First-principles data

According to MACE-MPA-0 (machine-learned potential), ordered PbZr₀.₅Ti₀.₅O₃ (space group P4mm, No. 99) has a relative total energy (P4/mmm phase taken as zero) of -52.63 meV per atom.